First-principles data

PET-OMat-S (machine-learned potential) run on Sc2AsSb (R-3m) finished: bulk modulus = 73 GPa